Computed values

C on Si's site near the interface of SiO2 on the polar faces of 4H-SiC, 5.2 Å into the amorphous SiO2 from interface 2, the C face, (000-1), of 4H-SiC against SiO2, at a site bonded to 4 O by r2SCAN (remark: one site in one model; one charge is only metastable; the same calculation in HSE06 missed its lab check) → +1/0 trap level above the valence band edge of 4H-SiC -0.52 eV, 0/-1 trap level above the valence band edge of 4H-SiC 4.60 eV